1. carbon at the Σ7 (213̄0)[0001] symmetric tilt grain boundary in hcp ruthenium, A = 0.61 nm² per solute: RPBE (remark: the same calculation in r2SCAN missed its lab check) E_seg,min (from a bulk Ru interstitial site, negative if bound) -1.13 eV
2. N at the coincidence interface of Ru(0001) with Ti-terminated TiN(111), one solute atom per 1.01 nm², matched at 16:13 surface cells, rotated by 13.9°, TiN strained by 0.3% and 0.3%: RPBE (remark: not checked against measurements; an idealized interface, with no sites tried inside the TiN) E_seg,min (from a bulk Ru interstitial site, negative if bound) -2.78 eV
3. nitrogen at the coincidence interface joining Ru(0001) to β-Si₃N₄(0001), areal solute density 1/1.58 nm⁻², commensurate 25:3 surface cells, θ = 30°, ε(Si₃N₄) = 2.6%, 2.6%: RPBE (remark: not checked against measurements; an idealized interface, with no sites tried inside the Si3N4) E_seg,min (from a bulk Ru interstitial site, negative if bound) -2.19 eV
4. solute O atom at the coincidence boundary between the (0001) faces of Ru and Ti, substituting for Ru 1.3 Å from the interface plane, towards the Ti, one solute atom per 1.01 nm², matched at 16:13 surface cells, rotated by 13.9°, Ti strained by 2.2% and 2.2%: DFT (r2SCAN) (remark: not checked against measurements; an idealized interface, with no sites tried inside the Ti; a lower structure may exist; the solute relaxes over 1 Å off that site) segregation energy relative to an interstitial site in bulk Ru (negative = favorable segregation) -4.23 eV